Relaxed structures from a DFT study of Mg on C's site next to a vacancy of C in C (Fd-3m)

They can include metastable forms and reference structures, such as a clean host or a free molecule. Learned potentials proposed many of the starting structures, and made any amorphous part.

A periodic cell (C254Mg, charge -2, net moment 2 μB), relaxed in r2SCAN:
255
Lattice="-7.1201 7.1201 7.1201 7.1201 -7.1201 7.1201 7.1201 7.1201 -7.1201" pbc="T T T"
C 6.249 6.218 -6.215
C 7.138 5.344 -5.32
C 5.34 7.121 -5.34
C 6.232 4.45 -4.446
C 7.117 3.562 -3.558
C 5.339 5.341 -3.56
C 3.56 7.12 -3.56
C 6.227 2.67 -2.669
C 9.77 2.689 -2.666
C 4.448 4.451 -2.671
C 8.004 4.457 -2.667
C 6.228 6.232 -2.669
C 4.451 8.009 -2.669
C 2.676 9.785 -2.667
C 3.557 1.779 -1.78
C 7.116 1.782 -1.78
C 10.658 1.794 -1.791
C 1.782 3.563 -1.778
C 5.337 3.561 -1.781
C 8.886 3.573 -1.78
C 3.56 5.341 -1.781
C 7.115 5.345 -1.779
C 1.78 7.118 -1.781
C 5.339 7.12 -1.779
C 3.564 8.896 -1.779
C 1.792 10.667 -1.78
C 2.668 0.889 -0.89
C 9.775 0.91 -0.878
C 0.896 2.678 -0.891
C 4.448 2.669 -0.892
C 7.996 2.683 -0.889
C 11.568 2.669 -0.888
C 2.671 4.452 -0.892
C 6.224 4.454 -0.89
C 4.449 6.23 -0.89
C 2.673 8.005 -0.89
C 6.228 8.009 -0.889
C 0.902 9.777 -0.889
C 0.888 13.349 -0.888
C 0.013 0.012 0.021
C 7.12 0 -0.001
C 1.783 1.78 0.004
C 5.339 1.776 -0.004
C 8.88 1.799 -0.003
C -0.001 3.564 0.004
C 3.559 3.56 -0.001
C 7.112 3.565 -0.003
C 1.779 5.34 -0.001
C 5.337 5.341 0
C 3.56 7.118 0
C 1.784 8.893 -0.003
C 0.018 10.661 -0.003
C 10.609 0.096 0.07
C 2.672 -0.891 0.892
C 6.231 -0.891 0.89
C 9.798 -0.867 0.882
C 0.908 0.886 0.91
C 4.449 0.885 0.886
C 8.005 0.893 0.891
C 11.557 0.91 0.905
C -0.895 2.689 0.91
C 2.671 2.668 0.888
C 6.226 2.665 0.883
C 9.786 2.677 0.893
C 4.448 4.448 0.887
C 0.887 4.452 0.888
C 8.007 4.452 0.889
C 2.667 6.229 0.887
C 6.228 6.23 0.891
C 0.884 8.007 0.883
C 4.449 8.009 0.891
C -0.888 9.786 0.891
C 2.671 9.788 0.889
C 0.896 11.567 0.893
C 3.561 -1.78 1.78
C 7.121 -1.781 1.78
C 1.792 0.001 1.793
C 5.34 -0.002 1.78
C 8.891 -0.001 1.788
C 0.002 1.783 1.787
C 3.562 1.773 1.776
C 7.117 1.778 1.779
C 10.682 1.799 1.8
C 5.34 3.547 1.768
C -1.78 3.573 1.793
C 1.778 3.559 1.778
C 8.898 3.563 1.781
C -0.008 5.343 1.776
C 3.559 5.34 1.779
C 7.119 5.337 1.777
C 1.766 7.121 1.768
C 5.337 7.118 1.785
C -0.003 8.898 1.779
C 3.556 8.9 1.777
C -1.782 10.672 1.788
C 1.782 10.68 1.781
C 2.671 -2.668 2.672
C 0.902 -0.891 2.683
C 4.451 -0.891 2.671
C 8.006 -0.888 2.674
C 11.571 -0.888 2.666
C -0.891 0.89 2.672
C 2.676 0.887 2.675
C 6.229 0.888 2.671
C 9.789 0.893 2.674
C -2.672 2.683 2.683
C 0.889 2.671 2.673
C 4.448 2.657 2.658
C 8.009 2.667 2.67
C 2.666 4.447 2.664
C 6.225 4.431 2.651
C -0.894 4.457 2.675
C -2.672 6.232 2.671
C 0.876 6.229 2.658
C 4.448 6.229 2.671
C -0.893 8.01 2.671
C 2.65 8.007 2.651
C 6.22 8.001 2.683
C -2.669 9.787 2.674
C 0.886 9.791 2.67
C 3.562 3.541 3.541
C 1.76 5.344 3.541
C 5.351 5.32 3.546
C 3.538 7.132 3.546
C 3.556 -3.556 3.56
C 1.784 -1.777 3.568
C 5.34 -1.782 3.561
C 8.899 -1.781 3.558
C 0.001 0.001 3.564
C 3.564 0 3.565
C 7.117 -0.002 3.562
C -1.78 1.782 3.564
C 1.781 1.778 3.562
C 5.34 1.777 3.558
C 8.901 1.778 3.562
C -3.558 3.565 3.568
C -0.003 3.562 3.562
C 7.122 3.553 3.558
C -1.781 5.345 3.565
C -0.004 7.121 3.558
C 7.11 7.097 3.569
C -1.784 8.898 3.562
C 1.772 8.903 3.558
C 5.316 8.891 3.569
C 9.787 -4.45 4.45
C 8.009 -2.672 4.45
C 9.79 -0.891 4.449
C 2.669 2.666 4.447
C 0.885 4.45 4.447
C 4.437 4.436 4.43
C 6.299 6.134 4.381
C 2.654 6.218 4.43
C 4.353 8.08 4.381
C 4.449 -2.671 4.452
C 2.673 -0.89 4.455
C 6.228 -0.891 4.451
C 0.889 0.89 4.452
C 4.451 0.889 4.452
C 8.009 0.888 4.451
C -0.892 2.67 4.452
C 6.229 2.669 4.45
C 8.028 4.431 4.454
C -2.671 4.454 4.455
C -4.452 6.23 4.452
C -0.892 6.232 4.452
C -2.672 8.009 4.451
C 0.888 8.01 4.45
C 3.489 5.27 5.244
C 5.337 -3.564 5.343
C 3.56 -1.779 5.342
C 7.118 -1.782 5.34
C 1.78 0.001 5.343
C 5.339 -0.001 5.341
C -0.003 1.778 5.343
C 3.56 1.781 5.341
C 7.121 1.777 5.34
C -1.78 3.561 5.343
C 1.771 3.552 5.341
C 5.34 3.561 5.339
C -3.561 5.341 5.342
C 0 5.341 5.341
C 7.133 5.32 5.329
C -1.782 7.12 5.341
C 1.78 7.121 5.339
C 7.11 -5.349 5.363
Mg 4.894 6.675 5.785
C 2.667 -2.667 6.231
C 6.228 -2.671 6.23
C 0.888 -0.888 6.232
C 4.449 -0.89 6.23
C 8.008 -0.891 6.228
C 2.67 0.892 6.231
C 6.228 0.889 6.229
C -2.669 2.669 6.232
C 0.886 2.667 6.229
C 4.451 2.674 6.228
C -4.448 4.448 6.231
C 6.249 4.436 6.242
C -0.889 4.451 6.231
C 2.677 4.459 6.208
C -2.671 6.23 6.23
C 0.893 6.232 6.228
C -0.892 8.009 6.229
C 6.299 -6.16 6.327
C 5.351 -5.326 7.141
C 3.559 -3.559 7.121
C 1.779 -1.778 7.12
C 5.337 -1.779 7.119
C -0.002 0.001 7.122
C 3.56 0.001 7.12
C 7.115 0 7.116
C -1.78 1.779 7.122
C 1.779 1.782 7.121
C 5.339 1.781 7.119
C -3.559 3.56 7.12
C 0.001 3.56 7.121
C 3.568 3.573 7.112
C -5.34 5.34 7.121
C -1.78 5.341 7.12
C 1.791 5.349 7.112
C -3.561 7.118 7.119
C 5.435 5.27 7.19
C 4.448 -2.667 8.013
C 2.671 -0.888 8.009
C 6.224 -0.89 8.006
C 0.889 0.891 8.013
C 4.448 0.892 8.01
C -0.89 2.67 8.013
C 2.674 2.678 8.006
C -2.669 4.452 8.009
C 0.897 4.455 8.006
C 4.472 4.459 8.002
C 3.559 -1.778 8.9
C 1.782 -0.002 8.897
C 5.337 0.001 8.9
C -0.006 1.775 8.908
C 3.558 1.782 8.9
C -1.783 3.563 8.897
C 1.781 3.562 8.898
C 3.568 5.349 8.888
C 2.671 -2.668 9.792
C 0.896 -0.889 9.783
C 2.666 0.891 9.791
C -2.67 2.678 9.783
C 0.887 2.668 9.793
C -0.89 4.448 9.791
C 2.674 4.455 9.783
C 1.783 -1.783 10.68
C 3.557 0.001 10.681
C 1.771 1.775 10.685
C -0.006 3.552 10.685
C 3.558 3.56 10.678
C 0.876 0.881 11.58
C -0.9 2.658 11.58
C 1.774 -0.002 12.463
